Within PBEsol, the band of the antisymmetric C-H stretch of CH3 bonded to N (the 3rd highest in wavenumber of 3 such; one mode per cell) at the reacting site before the step O-H* + (O)2Hf(NEtMe)2* → (O)3Hf(NEtMe)* + HNEtMe (earlier: Hf(NEtMe)4 binds at O-H and loses NEtMe as HNEtMe, then the grafted group loses NEtMe as HNEtMe to another O-H) on amorphous SiO₂ with 4.1 OH/nm² (in-plane cell area of 1.5 nm²) (remark: one small patch, and a learned potential made the glass) is found to have a mean bond distance of the stretching bonds of 1.111 Å.
Within r²SCAN+rVV10, the band of the Ga-F stretch of F bonded to Ga and W (mixed with the Zn-O stretch of OH bonded to two Zn; one mode per cell) at the reacting site before the step O-H* + O-WF5* → (O)2WF4* + HF (earlier: WF6 binds at O-H and loses F as HF) on amorphous InGaZnO₄ with 6.9 OH/nm² (in-plane cell area of 1.2 nm²) (remark: one small patch, and a learned potential made the glass) is found to have a mean bond distance of the stretching bonds of 1.948 Å and a Cartesian interatomic force constant along the bond of 6.1 eV/Å².